Calculated properties

hexagonal Ba2Ag2SnAs in #187 | AM05 | V/N 29.3 Å^3/atom